Calculated properties

gaseous HC3N, name: cyanoacetylene | binary-encounter-Bethe (BEB) theory on G0W0 levels//ωB97X-D3(BJ) (remark: this method missed its lab check) | σ_max (total electron-impact ionization) 7.00 Å²